Relaxed structures from a DFT study of Ir on Ti's site in SrTiO3 (I4/mcm)

They can include metastable forms and reference structures, such as a clean host or a free molecule. Learned potentials proposed many of the starting structures, and made any amorphous part.

A periodic cell (1 Ir, 78 O, 26 Sr and 25 Ti atoms, charge -1), relaxed in HSE06:
130
Lattice="11.0356 -5.5178 0 8.2767 8.2767 3.913 -2.7588 2.759 11.7386" pbc="T T T"
Sr 11.041 -2.729 1.929
Sr 2.778 0.032 1.923
Sr 8.283 0.021 1.923
Sr 5.515 2.787 1.913
O 8.189 -2.769 1.985
O 5.584 -0.014 1.99
O 11.105 -0.022 1.986
O 2.689 2.749 1.992
O 9.586 -4.231 3.888
Ti 8.286 -2.711 3.907
O 4.195 -1.478 3.878
O 9.718 -1.477 3.879
Ti 5.529 0.054 3.878
Ti 11.037 0.055 3.871
O 4.066 1.285 3.882
O 9.58 1.276 3.884
O 15.09 1.282 3.876
Ti 2.762 2.809 3.869
Ti 8.282 2.809 3.863
Ti 13.801 2.806 3.865
O 4.203 4.045 3.885
O 9.719 4.034 3.88
O 15.216 4.055 3.881
Ti 5.517 5.566 3.872
Ti 11.04 5.563 3.866
O 9.633 6.78 3.863
Ir 8.277 8.27 3.919
O 6.954 -1.34 3.992
O 12.48 -1.342 3.986
O 1.315 1.423 4.009
O 6.823 1.414 3.998
O 12.333 1.421 3.985
O 6.963 4.169 3.997
O 12.474 4.172 3.994
O 6.789 6.913 3.981
Sr 2.768 0.038 5.845
Sr 13.788 0.036 5.839
Sr 5.521 2.79 5.842
Sr 11.042 2.788 5.841
Sr 8.282 5.543 5.845
Sr 13.815 5.552 5.837
O 8.343 -2.778 5.881
Sr 11.022 -2.721 5.854
O 5.425 -0.015 5.894
Sr 8.28 0.018 5.855
O 10.966 -0.018 5.889
O 8.352 2.738 5.901
O 13.873 2.73 5.894
O 2.839 2.752 5.903
Sr 16.549 2.804 5.854
O 5.429 5.488 5.903
O 10.953 5.486 5.902
O 8.359 8.271 5.935
Ti 8.262 -2.724 7.845
O 6.826 -1.455 7.771
Ti 5.527 0.047 7.795
Ti 11.033 0.039 7.786
O 1.436 1.29 7.789
O 6.954 1.289 7.796
O 12.481 1.288 7.78
Ti 2.769 2.811 7.781
Ti 8.283 2.809 7.78
Ti 13.788 2.805 7.784
O 1.315 4.047 7.797
O 6.833 4.044 7.792
O 12.349 4.039 7.79
Ti 5.523 5.571 7.781
Ti 11.047 5.57 7.78
O 6.959 6.797 7.792
Ti 8.285 8.327 7.789
O 9.6 -1.335 7.875
O 4.193 1.419 7.893
O 9.718 1.415 7.9
O 15.244 1.414 7.904
O 4.07 4.173 7.92
O 9.584 4.173 7.905
O 15.103 4.169 7.892
O 9.725 6.928 7.91
O 8.199 -2.769 9.729
Sr 2.78 0.033 9.759
O 5.572 -0.004 9.796
Sr 8.283 0.008 9.769
O 11.122 -0.001 9.793
O 2.671 2.734 9.812
O 8.197 2.739 9.811
O 13.712 2.733 9.802
Sr -0.005 2.785 9.757
Sr 5.527 2.776 9.761
Sr 11.039 2.773 9.762
Sr 2.754 5.547 9.762
O 5.599 5.496 9.813
Sr 8.284 5.548 9.756
O 11.12 5.484 9.81
Sr 13.81 5.546 9.764
O 8.198 8.243 9.804
Sr 5.514 8.322 9.766
O 9.762 -1.408 11.689
Ti 5.565 0.013 11.718
Ti 11.021 -0.014 11.692
O 4.072 1.308 11.709
O 9.599 1.322 11.709
Ti 2.788 2.777 11.692
Ti 8.292 2.79 11.692
Ti 13.777 2.779 11.697
O 4.202 4.053 11.707
O 9.712 4.062 11.71
O 15.228 4.05 11.688
Ti 5.533 5.555 11.687
Ti 11.042 5.563 11.688
O 4.085 6.814 11.707
O 9.602 6.807 11.691
Ti 8.287 8.325 11.696
O 6.918 -1.281 11.8
O 1.324 1.412 11.823
O 6.825 1.443 11.812
O 12.359 1.423 11.806
O 1.453 4.187 11.812
O 6.963 4.189 11.819
O 12.479 4.175 11.822
O 6.833 6.934 11.825
O 12.35 6.929 11.817
O 6.968 9.685 11.793
O 13.866 2.727 13.717
Sr 11.038 2.778 13.65
O 5.433 5.496 13.73
Sr 8.287 5.549 13.654
O 10.955 5.499 13.723
Sr 13.801 5.548 13.669
O 8.37 8.243 13.712
Sr 5.51 8.307 13.654

A periodic cell (1 Ir, 78 O, 26 Sr and 25 Ti atoms, net moment 1 μB), relaxed in HSE06:
130
Lattice="11.0356 -5.5178 0 8.2767 8.2767 3.913 -2.7588 2.759 11.7386" pbc="T T T"
Sr 2.793 -0.007 1.941
Sr 8.312 -0.003 1.944
Sr 5.548 2.751 1.932
Sr 11.059 -2.753 1.951
O 8.257 -2.7 2.003
O 5.48 -0.079 2.002
O 11.001 -0.079 2.002
O 2.753 2.832 2.007
O 9.574 -4.197 3.913
Ti 8.335 -2.764 3.906
Ti 5.576 -0.002 3.883
Ti 11.093 0 3.882
O 4.05 1.328 3.906
O 9.567 1.321 3.908
O 15.094 1.322 3.905
O 1.304 1.44 3.909
O 6.806 1.435 3.896
O 12.33 1.433 3.892
Ti 2.793 2.737 3.875
Ti 8.333 2.754 3.874
Ti 13.849 2.757 3.875
Ti 5.539 5.482 3.875
Ti 11.087 5.516 3.879
O 9.581 6.814 3.889
O 6.806 6.95 3.874
Ir 8.27 8.269 3.932
O 4.162 -1.443 4.009
O 9.686 -1.443 4.004
O 6.921 -1.319 3.994
O 12.448 -1.319 3.991
O 4.182 4.088 4.014
O 9.685 4.073 4.006
O 15.211 4.066 4.005
O 6.93 4.206 3.997
O 12.444 4.198 3.993
O 8.24 -2.831 5.904
Sr 11.06 -2.76 5.864
Sr 2.799 -0.002 5.855
Sr 8.316 -0.011 5.856
Sr 13.825 -0.003 5.852
O 5.491 0.073 5.911
O 11.027 0.07 5.906
O 2.731 2.699 5.917
Sr 5.554 2.75 5.852
O 8.24 2.69 5.915
O 13.768 2.686 5.911
Sr 11.079 2.755 5.85
Sr 16.566 2.763 5.869
Sr 8.314 5.498 5.857
Sr 13.832 5.517 5.857
O 5.503 5.588 5.92
O 11.022 5.573 5.918
O 8.262 8.196 5.946
Ti 8.329 -2.751 7.837
O 6.806 -1.433 7.8
O 9.579 -1.327 7.779
Ti 5.573 0.002 7.797
Ti 11.088 -0.005 7.792
Ti 2.813 2.763 7.788
Ti 8.332 2.757 7.789
Ti 13.843 2.759 7.794
O 1.292 4.079 7.825
O 6.81 4.082 7.823
O 12.331 4.077 7.82
O 4.051 4.189 7.819
O 9.567 4.185 7.814
O 15.088 4.184 7.81
Ti 5.569 5.518 7.79
Ti 11.093 5.519 7.792
Ti 8.325 8.263 7.814
O 1.404 1.313 7.915
O 6.919 1.318 7.92
O 12.442 1.317 7.906
O 4.157 1.434 7.904
O 9.678 1.431 7.904
O 15.203 1.435 7.909
O 6.926 6.835 7.93
O 9.69 6.946 7.92
O 8.276 -2.693 9.748
O 5.475 -0.07 9.819
O 11.007 -0.066 9.815
Sr 2.791 0.004 9.761
Sr 8.307 -0.005 9.77
Sr 0.014 2.76 9.776
O 2.74 2.816 9.832
Sr 5.551 2.761 9.761
O 8.257 2.815 9.831
Sr 11.073 2.756 9.759
O 13.766 2.811 9.823
O 5.481 5.437 9.832
O 11.009 5.429 9.829
Sr 2.788 5.526 9.76
Sr 8.315 5.516 9.766
Sr 13.842 5.515 9.767
Sr 5.552 8.29 9.775
O 8.272 8.333 9.814
Ti 5.537 0.029 11.713
Ti 11.07 0.008 11.7
O 4.059 1.304 11.733
O 9.565 1.305 11.738
O 1.289 1.424 11.724
O 6.809 1.418 11.726
O 12.318 1.413 11.713
Ti 2.794 2.779 11.704
Ti 8.323 2.767 11.705
Ti 13.844 2.762 11.706
Ti 5.566 5.525 11.698
Ti 11.087 5.523 11.698
O 4.048 6.828 11.734
O 9.573 6.829 11.721
O 6.81 6.938 11.72
O 12.329 6.939 11.722
Ti 8.331 8.283 11.713
O 9.708 -1.442 11.825
O 6.933 -1.32 11.807
O 4.163 4.062 11.838
O 9.679 4.066 11.835
O 15.191 4.063 11.81
O 1.408 4.182 11.82
O 6.921 4.182 11.823
O 12.438 4.181 11.828
O 6.93 9.694 11.788
O 13.753 2.668 13.732
Sr 11.066 2.757 13.671
Sr 8.315 5.517 13.671
Sr 13.822 5.522 13.67
O 5.499 5.584 13.742
O 11.019 5.583 13.74
O 8.257 8.187 13.724
Sr 5.55 8.279 13.676

A periodic cell (1 Ir, 78 O, 26 Sr and 25 Ti atoms, charge +2, net moment 3 μB), relaxed in HSE06:
130
Lattice="11.0356 -5.5178 0 8.2767 8.2767 3.913 -2.7588 2.759 11.7386" pbc="T T T"
O 8.325 -2.695 1.936
O 5.557 -0.046 1.917
O 11.068 -0.043 1.921
O 2.812 2.82 1.913
Sr 11.031 -2.723 1.983
Sr 2.777 -0.003 1.999
Sr 8.255 0.021 1.979
Sr 5.52 2.755 1.984
O 9.669 -4.169 3.839
O 4.148 1.347 3.847
O 1.382 1.426 3.811
O 6.902 1.443 3.845
O 12.418 1.446 3.843
O 15.169 1.35 3.845
O 9.589 6.875 3.83
O 6.898 7.013 3.806
Ti 8.244 -2.759 3.863
O 4.228 -1.403 3.915
O 9.745 -1.41 3.942
O 6.994 -1.335 3.926
O 12.507 -1.329 3.911
Ti 5.483 0 3.949
O 9.658 1.351 3.854
O 4.236 4.11 3.936
O 9.747 4.117 3.916
O 15.285 4.099 3.926
O 6.99 4.219 3.902
O 12.498 4.219 3.924
Ti 11.007 -0.009 3.963
Ti 2.709 2.734 3.953
Ti 8.262 2.748 3.957
Ti 13.812 2.701 3.96
Ti 5.48 5.448 3.956
Ti 11.089 5.439 3.963
O 5.566 0.051 5.839
O 11.086 0.056 5.836
O 2.785 2.699 5.824
O 8.313 2.728 5.828
O 13.828 2.721 5.83
O 5.584 5.596 5.817
O 11.067 5.596 5.825
O 8.298 8.198 5.786
O 8.309 -2.823 5.869
Sr 11.03 -2.747 5.889
Sr 2.744 -0.007 5.907
Sr 8.263 0.019 5.873
Sr 13.773 -0.013 5.91
Sr 5.502 2.741 5.906
Sr 11.027 2.741 5.907
Sr 16.533 2.749 5.898
Sr 8.276 5.485 5.909
Sr 13.775 5.513 5.902
Ti 8.266 -2.735 7.73
O 4.151 4.182 7.734
O 6.908 -1.43 7.776
O 9.654 -1.346 7.758
Ti 5.479 0.002 7.847
O 1.462 1.347 7.837
O 6.985 1.346 7.829
O 12.493 1.347 7.848
O 4.228 1.413 7.835
O 9.74 1.414 7.827
O 15.254 1.421 7.818
O 1.387 4.099 7.764
O 6.907 4.105 7.76
O 12.425 4.109 7.759
O 9.668 4.186 7.757
O 15.188 4.19 7.76
O 6.985 6.875 7.835
O 9.737 6.953 7.823
Ti 11.006 0.014 7.875
Ti 2.72 2.758 7.867
Ti 8.236 2.763 7.87
Ti 13.758 2.763 7.874
Ti 5.479 5.518 7.862
Ti 10.992 5.522 7.871
Ti 8.238 8.271 7.917
O 2.808 2.815 9.744
O 8.322 2.808 9.744
O 13.846 2.819 9.748
O 5.546 5.474 9.737
O 11.072 5.484 9.743
O 8.315 8.352 9.741
O 8.325 -2.665 9.809
O 5.571 -0.054 9.764
O 11.049 -0.073 9.752
Sr 2.737 -0.001 9.784
Sr 8.265 0.044 9.77
Sr 0.018 2.768 9.774
Sr 5.494 2.778 9.794
Sr 11.016 2.79 9.8
Sr 2.755 5.531 9.797
Sr 8.248 5.51 9.817
Sr 13.763 5.532 9.78
Sr 5.493 8.264 9.791
Ti 5.438 0.042 11.731
O 4.129 1.318 11.674
O 9.642 1.311 11.676
O 6.89 1.426 11.674
O 12.387 1.421 11.653
O 1.352 1.453 11.66
Ir -2.733 2.766 11.72
O 4.226 4.094 11.743
O 9.747 4.097 11.745
O 1.463 4.187 11.739
O 6.984 4.181 11.735
O 12.502 4.179 11.738
O 4.125 6.849 11.677
O 9.654 6.862 11.672
O 12.427 6.944 11.677
O 6.894 6.953 11.66
O 9.729 -1.478 11.78
O 7.04 -1.337 11.77
Ti 11.071 0.099 11.778
Ti 2.696 2.786 11.775
Ti 8.226 2.763 11.781
Ti 13.803 2.816 11.787
O 15.257 4.094 11.781
Ti 5.473 5.518 11.778
Ti 10.987 5.52 11.783
Ti 8.232 8.278 11.805
O 6.974 9.704 11.772
O 13.813 2.71 13.658
Sr 11.014 2.775 13.723
Sr 8.26 5.495 13.718
Sr 13.762 5.533 13.679
O 5.563 5.575 13.652
O 11.074 5.586 13.659
Sr 5.518 8.246 13.694
O 8.305 8.236 13.664

A periodic cell (1 Ir, 78 O, 26 Sr and 25 Ti atoms, charge +1, net moment 2 μB), relaxed in HSE06:
130
Lattice="11.0356 -5.5178 0 8.2767 8.2767 3.913 -2.7588 2.759 11.7386" pbc="T T T"
O 8.33 -2.701 1.918
O 5.555 -0.054 1.914
O 11.07 -0.052 1.915
O 2.817 2.844 1.923
Sr 11.028 -2.746 1.995
Sr 2.752 0.001 2.001
Sr 8.256 0.011 1.99
Sr 5.507 2.762 1.991
O 9.658 -4.171 3.849
O 4.14 1.343 3.839
O 9.649 1.349 3.84
O 15.143 1.337 3.839
O 1.385 1.45 3.846
O 6.897 1.446 3.838
O 12.4 1.465 3.831
O 9.573 6.888 3.832
O 6.844 6.969 3.83
Ti 8.242 -2.767 3.926
O 4.231 -1.411 3.92
O 9.751 -1.411 3.929
O 6.995 -1.327 3.917
O 12.514 -1.311 3.919
O 4.245 4.11 3.937
O 9.749 4.121 3.914
O 15.295 4.086 3.918
O 6.99 4.213 3.911
O 12.504 4.236 3.923
Ti 5.482 -0.004 3.956
Ti 11.012 -0.012 3.962
Ti 8.262 2.74 3.955
Ti 13.815 2.696 3.956
Ti 2.729 2.751 3.955
Ti 11.092 5.44 3.953
Ti 5.518 5.482 3.962
O 8.308 -2.813 5.847
O 5.562 0.063 5.832
O 11.084 0.071 5.826
O 2.806 2.713 5.834
O 8.315 2.721 5.825
O 13.831 2.721 5.822
O 5.555 5.578 5.838
O 11.059 5.608 5.82
Sr 11.022 -2.765 5.888
Sr 2.733 -0.001 5.897
Sr 8.259 0.002 5.886
Sr 13.787 -0.018 5.904
Sr 11.026 2.739 5.905
Sr 16.555 2.749 5.895
Sr 5.501 2.753 5.901
Sr 8.27 5.509 5.9
Sr 13.78 5.513 5.914
O 8.3 8.207 5.857
O 9.654 -1.326 7.738
O 12.416 4.106 7.743
O 9.659 4.196 7.748
Ti 8.243 -2.755 7.807
O 6.898 -1.429 7.751
O 1.47 1.343 7.833
O 6.992 1.341 7.83
O 12.504 1.346 7.826
O 4.234 1.422 7.845
O 9.747 1.428 7.828
O 15.262 1.431 7.826
O 1.379 4.095 7.755
O 6.898 4.098 7.757
O 4.139 4.188 7.76
O 15.179 4.198 7.751
O 9.747 6.955 7.84
Ti 5.478 -0.002 7.861
Ti 10.997 0 7.869
Ti 2.723 2.761 7.866
Ti 8.237 2.761 7.868
Ti 13.755 2.753 7.869
Ti 5.482 5.52 7.866
Ti 10.995 5.516 7.87
O 6.981 6.859 7.86
Ti 8.241 8.268 7.867
O 8.31 -2.682 9.741
O 11.068 -0.058 9.738
O 2.797 2.818 9.748
O 8.322 2.816 9.741
O 13.83 2.819 9.736
O 5.546 5.463 9.748
O 11.074 5.47 9.742
O 8.317 8.346 9.74
O 5.577 -0.066 9.754
Sr 2.736 0 9.779
Sr 8.263 0.033 9.775
Sr 0.004 2.764 9.772
Sr 5.492 2.776 9.795
Sr 11.012 2.771 9.804
Sr 2.741 5.528 9.798
Sr 8.25 5.521 9.809
Sr 13.765 5.52 9.798
Sr 5.497 8.269 9.796
O 12.386 1.433 11.647
O 4.117 1.307 11.666
O 9.642 1.318 11.666
O 6.886 1.427 11.66
O 1.334 1.47 11.659
Ir -2.736 2.764 11.723
O 4.238 4.081 11.749
O 9.75 4.095 11.748
O 15.259 4.087 11.742
O 1.484 4.207 11.747
O 6.991 4.187 11.742
O 12.505 4.19 11.743
O 4.12 6.842 11.668
O 9.648 6.856 11.672
O 6.888 6.958 11.662
O 12.417 6.954 11.665
O 6.983 9.711 11.747
O 9.775 -1.436 11.778
O 7.051 -1.346 11.758
Ti 5.436 0.04 11.761
Ti 11.022 0.047 11.783
Ti 2.692 2.787 11.779
Ti 8.228 2.761 11.782
Ti 13.767 2.777 11.783
Ti 5.469 5.512 11.775
Ti 10.99 5.515 11.782
Ti 8.231 8.277 11.777
O 13.81 2.699 13.646
Sr 11.021 2.759 13.723
Sr 8.257 5.501 13.71
Sr 13.771 5.514 13.696
O 5.558 5.584 13.653
O 11.073 5.595 13.656
O 8.298 8.248 13.661
Sr 5.504 8.253 13.697

The perfect supercell (78 O, 26 Sr and 26 Ti atoms), relaxed in DD-r2SCAN:
130
Lattice="11.0356 -5.5178 0 8.2767 8.2767 3.913 -2.7588 2.759 11.7386" pbc="T T T"
Ti 0 0 0
O 8.284 -2.755 1.956
Sr 11.036 -2.759 1.957
Sr 2.759 0 1.956
O 5.511 -0.004 1.956
Sr 8.277 0 1.956
O 11.029 -0.004 1.957
O 2.766 2.763 1.956
Sr 5.518 2.759 1.956
O 9.626 -4.168 3.915
Ti 8.277 -2.759 3.913
O 4.168 -1.41 3.92
O 9.686 -1.409 3.92
O 6.927 -1.349 3.911
O 12.445 -1.349 3.911
Ti 5.518 0 3.913
Ti 11.036 0 3.913
O 4.108 1.349 3.915
O 9.626 1.349 3.915
O 15.144 1.349 3.915
O 1.349 1.41 3.905
O 6.867 1.41 3.905
O 12.385 1.41 3.906
Ti 2.759 2.759 3.913
Ti 8.277 2.759 3.913
Ti 13.795 2.759 3.913
O 4.168 4.108 3.92
O 9.686 4.108 3.92
O 15.204 4.108 3.92
O 6.927 4.168 3.911
O 12.445 4.168 3.911
Ti 5.518 5.518 3.913
Ti 11.036 5.518 3.913
O 6.867 6.927 3.906
O 9.626 6.867 3.915
O 8.27 -2.763 5.869
Sr 11.036 -2.759 5.869
Sr 2.759 0 5.869
O 5.525 0.004 5.869
Sr 8.277 0 5.869
O 11.043 0.004 5.869
Sr 13.795 0 5.869
O 2.752 2.755 5.869
Sr 5.518 2.759 5.869
O 8.27 2.755 5.869
Sr 11.036 2.759 5.869
O 13.788 2.755 5.869
Sr 16.553 2.759 5.869
O 5.525 5.521 5.869
Sr 8.277 5.518 5.869
O 11.043 5.521 5.869
Sr 13.795 5.518 5.869
O 8.27 8.273 5.869
Ti 8.277 -2.759 7.826
O 6.867 -1.409 7.828
O 9.626 -1.349 7.818
Ti 5.518 0 7.826
Ti 11.036 0 7.826
O 1.41 1.349 7.833
O 6.927 1.349 7.833
O 12.445 1.349 7.833
O 4.169 1.41 7.823
O 9.686 1.41 7.823
O 15.204 1.41 7.823
Ti 2.759 2.759 7.826
Ti 8.277 2.759 7.826
Ti 13.795 2.759 7.826
O 1.349 4.108 7.828
O 6.867 4.108 7.828
O 12.385 4.108 7.828
O 4.108 4.168 7.818
O 9.626 4.168 7.818
O 15.144 4.168 7.818
Ti 5.518 5.518 7.826
Ti 11.036 5.518 7.826
O 6.927 6.867 7.833
O 9.686 6.927 7.823
Ti 8.277 8.277 7.826
O 8.284 -2.755 9.782
Sr 2.759 0 9.782
O 5.511 -0.004 9.782
Sr 8.277 0 9.782
O 11.029 -0.004 9.782
Sr 0 2.759 9.782
O 2.766 2.763 9.782
Sr 5.518 2.759 9.782
O 8.284 2.763 9.782
Sr 11.036 2.759 9.782
O 13.801 2.763 9.782
Sr 2.759 5.518 9.782
O 5.511 5.514 9.782
Sr 8.277 5.518 9.782
O 11.029 5.514 9.782
Sr 13.795 5.518 9.782
Sr 5.518 8.277 9.782
O 8.284 8.28 9.782
O 9.686 -1.41 11.746
O 6.927 -1.349 11.736
Ti 5.518 0 11.739
Ti 11.036 0 11.739
O 4.108 1.349 11.741
O 9.626 1.349 11.741
O 1.349 1.41 11.731
O 6.867 1.41 11.731
O 12.385 1.41 11.731
Ti 2.759 2.759 11.739
Ti 8.277 2.759 11.739
Ti 13.795 2.759 11.739
O 4.169 4.108 11.746
O 9.686 4.108 11.746
O 15.204 4.108 11.746
O 1.41 4.169 11.736
O 6.927 4.168 11.736
O 12.445 4.169 11.736
Ti 5.518 5.518 11.739
Ti 11.036 5.518 11.739
O 4.108 6.867 11.741
O 6.867 6.927 11.731
O 9.626 6.867 11.741
O 12.385 6.927 11.731
Ti 8.277 8.277 11.739
O 6.927 9.686 11.736
Sr 11.036 2.759 13.695
O 13.788 2.755 13.695
O 5.525 5.522 13.695
Sr 8.277 5.518 13.695
O 11.043 5.521 13.695
Sr 13.795 5.518 13.695
Sr 5.518 8.277 13.695
O 8.27 8.273 13.695

A periodic cell (1 Ir, 78 O, 26 Sr and 25 Ti atoms, net moment 1 μB), relaxed in HSE06:
130
Lattice="11.0356 -5.5178 0 8.2767 8.2767 3.913 -2.7588 2.759 11.7386" pbc="T T T"
O 8.313 -2.675 1.919
O 5.558 -0.078 1.913
O 11.07 -0.074 1.911
O 2.808 2.857 1.919
Sr 11.022 -2.76 1.979
Sr 2.741 0.006 1.989
Sr 8.25 0.003 1.977
Sr 5.497 2.767 1.988
O 9.65 -4.183 3.819
O 4.134 1.331 3.821
O 9.638 1.323 3.82
O 15.126 1.33 3.821
O 1.378 1.441 3.831
O 6.892 1.425 3.818
O 12.387 1.452 3.816
O 9.629 6.837 3.814
O 6.818 6.918 3.83
Ti 8.234 -2.759 3.928
O 4.228 -1.419 3.924
O 9.748 -1.427 3.934
O 6.991 -1.336 3.938
O 12.505 -1.323 3.931
Ti 2.735 2.782 3.948
O 4.224 4.096 3.939
O 9.742 4.086 3.927
O 15.242 4.105 3.927
O 6.973 4.174 3.928
O 12.481 4.207 3.932
Ti 5.477 0.007 3.95
Ti 10.994 0.002 3.954
Ti 13.774 2.737 3.954
Ti 8.241 2.757 3.951
Ti 5.513 5.54 3.951
Ti 11.026 5.486 3.951
O 8.313 -2.838 5.844
O 5.557 0.08 5.828
O 11.073 0.083 5.824
O 2.801 2.691 5.832
O 8.312 2.686 5.824
O 13.827 2.695 5.82
O 5.534 5.585 5.838
O 11.059 5.611 5.819
O 8.303 8.193 5.847
Sr 11.021 -2.758 5.882
Sr 2.729 0.011 5.889
Sr 8.251 0.007 5.885
Sr 13.785 -0.003 5.891
Sr 5.491 2.775 5.887
Sr 11.014 2.754 5.894
Sr 16.555 2.759 5.879
Sr 8.256 5.526 5.89
Sr 13.772 5.515 5.89
O 6.895 -1.431 7.738
O 9.649 -1.321 7.731
O 1.372 4.092 7.736
O 6.891 4.092 7.733
O 12.41 4.098 7.727
O 9.651 4.196 7.728
O 15.174 4.194 7.733
Ti 8.236 -2.76 7.815
O 1.468 1.342 7.842
O 6.993 1.335 7.844
O 12.507 1.341 7.835
O 4.232 1.428 7.848
O 9.749 1.432 7.844
O 15.262 1.432 7.839
O 4.129 4.19 7.75
O 9.745 6.951 7.844
Ti 5.472 0.004 7.858
Ti 10.992 0.001 7.864
Ti 2.722 2.768 7.861
Ti 8.233 2.764 7.864
Ti 13.751 2.757 7.865
Ti 5.482 5.528 7.86
Ti 10.994 5.519 7.866
O 6.981 6.85 7.859
Ti 8.246 8.285 7.855
O 8.299 -2.674 9.743
O 5.562 -0.076 9.742
O 11.076 -0.072 9.735
O 2.79 2.836 9.742
O 8.315 2.843 9.735
O 13.827 2.842 9.732
O 5.549 5.447 9.743
O 11.074 5.449 9.735
O 8.307 8.366 9.734
Sr 2.735 0.003 9.802
Sr 8.253 0.018 9.795
Sr -0.003 2.758 9.787
Sr 5.489 2.767 9.802
Sr 11.009 2.763 9.806
Sr 2.74 5.521 9.802
Sr 8.248 5.525 9.806
Sr 13.762 5.522 9.797
Sr 5.496 8.27 9.794
O 4.134 1.325 11.647
O 9.651 1.348 11.644
O 1.369 1.442 11.646
O 6.884 1.45 11.643
O 12.399 1.437 11.633
O 4.125 6.85 11.649
O 9.649 6.86 11.643
O 6.887 6.964 11.646
O 12.413 6.956 11.646
Ir -2.743 2.763 11.719
O 9.772 -1.393 11.776
O 6.968 -1.312 11.767
Ti 5.476 0 11.765
Ti 11.007 0.011 11.776
Ti 2.713 2.761 11.777
Ti 8.235 2.754 11.779
Ti 13.756 2.761 11.777
O 4.238 4.09 11.755
O 9.747 4.107 11.754
O 15.262 4.089 11.752
O 1.483 4.198 11.759
O 6.994 4.202 11.755
O 12.506 4.195 11.754
Ti 5.477 5.511 11.773
Ti 10.991 5.518 11.78
Ti 8.236 8.278 11.774
O 6.987 9.717 11.769
O 13.809 2.677 13.645
O 11.067 5.611 13.649
Sr 11.016 2.759 13.72
Sr 8.251 5.512 13.716
Sr 13.771 5.52 13.712
O 5.553 5.602 13.65
O 8.306 8.213 13.652
Sr 5.495 8.265 13.705

A periodic cell (1 Ir, 78 O, 26 Sr and 25 Ti atoms, charge -1), relaxed in HSE06:
130
Lattice="11.0356 -5.5178 0 8.2767 8.2767 3.913 -2.7588 2.759 11.7386" pbc="T T T"
Sr 2.787 -0.003 1.943
Sr 5.541 2.758 1.943
Sr 11.062 -2.756 1.959
O 8.252 -2.688 2
O 5.477 -0.084 2.007
O 11.002 -0.085 2.003
Sr 8.308 -0.007 1.951
O 2.749 2.842 2.008
O 9.557 -4.213 3.905
Ti 8.324 -2.765 3.925
Ti 5.566 0.003 3.894
Ti 11.074 0.012 3.889
O 4.034 1.309 3.902
O 9.554 1.297 3.905
O 15.077 1.301 3.901
O 1.287 1.443 3.909
O 6.798 1.428 3.895
O 12.316 1.432 3.893
Ti 2.799 2.761 3.888
Ti 8.313 2.772 3.883
Ti 13.82 2.787 3.885
Ti 5.543 5.535 3.886
Ti 11.042 5.55 3.884
O 9.625 6.78 3.891
O 6.783 6.915 3.887
Ir 8.27 8.271 3.937
O 4.168 -1.459 4.018
O 9.691 -1.46 4.004
O 6.923 -1.318 4.004
O 12.447 -1.321 4
O 9.701 4.044 4.018
O 4.176 4.063 4.02
O 15.208 4.065 4.008
O 6.934 4.179 4.013
O 12.461 4.184 4.006
O 8.243 -2.837 5.897
Sr 11.052 -2.76 5.87
Sr 2.793 0.001 5.861
Sr 8.307 -0.014 5.864
Sr 13.817 0.003 5.853
O 5.486 0.082 5.914
O 11.019 0.073 5.909
O 2.727 2.687 5.922
O 8.242 2.673 5.922
O 13.775 2.671 5.914
Sr 5.549 2.758 5.855
Sr 11.071 2.759 5.856
Sr 16.564 2.767 5.871
Sr 8.303 5.512 5.855
Sr 13.825 5.521 5.855
O 5.493 5.586 5.925
O 11.028 5.575 5.923
O 8.266 8.196 5.953
O 6.795 -1.438 7.796
O 9.567 -1.311 7.785
Ti 5.564 -0.002 7.813
Ti 11.075 -0.014 7.804
Ti 2.807 2.762 7.799
Ti 8.325 2.757 7.797
Ti 13.833 2.754 7.802
O 1.277 4.067 7.821
O 6.794 4.068 7.818
O 12.318 4.061 7.818
O 4.033 4.2 7.819
O 9.552 4.196 7.806
O 15.075 4.191 7.802
Ti 5.564 5.519 7.8
Ti 11.086 5.518 7.8
Ti 8.324 8.273 7.807
Ti 8.309 -2.767 7.862
O 1.411 1.308 7.928
O 6.928 1.308 7.931
O 12.454 1.306 7.905
O 4.165 1.449 7.912
O 9.687 1.444 7.92
O 15.214 1.443 7.922
O 6.932 6.817 7.931
O 9.699 6.95 7.928
O 8.269 -2.69 9.746
O 5.474 -0.07 9.816
O 11.021 -0.061 9.813
Sr 2.785 0.005 9.779
Sr 8.307 -0.015 9.781
Sr 11.069 2.738 9.776
Sr 0.008 2.755 9.784
O 2.738 2.831 9.834
Sr 5.547 2.75 9.774
O 8.255 2.836 9.832
O 13.766 2.822 9.822
O 5.485 5.431 9.835
O 11.009 5.419 9.832
Sr 2.775 5.517 9.777
Sr 8.312 5.516 9.773
Sr 13.836 5.506 9.781
Sr 5.542 8.287 9.788
O 8.265 8.34 9.821
Ti 5.568 0.002 11.734
Ti 11.047 -0.042 11.718
O 4.056 1.318 11.729
O 9.57 1.333 11.729
O 1.312 1.426 11.723
O 12.329 1.444 11.717
O 6.805 1.456 11.721
Ti 13.816 2.732 11.715
Ti 2.804 2.757 11.714
Ti 8.322 2.755 11.713
Ti 5.565 5.513 11.708
Ti 11.079 5.516 11.707
O 4.048 6.831 11.73
O 9.566 6.828 11.715
O 6.801 6.957 11.724
O 12.318 6.955 11.722
Ti 8.323 8.278 11.716
O 9.755 -1.404 11.819
O 6.915 -1.276 11.81
O 4.185 4.063 11.849
O 9.688 4.076 11.845
O 15.203 4.065 11.813
O 1.441 4.208 11.829
O 6.938 4.213 11.836
O 12.452 4.204 11.837
O 6.942 9.709 11.802
O 13.763 2.664 13.735
Sr 11.063 2.757 13.678
Sr 8.308 5.525 13.683
Sr 13.817 5.521 13.684
O 5.498 5.595 13.747
O 11.02 5.59 13.741
O 8.263 8.175 13.729
Sr 5.533 8.286 13.682
